First-principles data

CdMg3ZnO5 (Cm); SevenNet-0 (machine-learned potential); volume: 13 Å³ per atom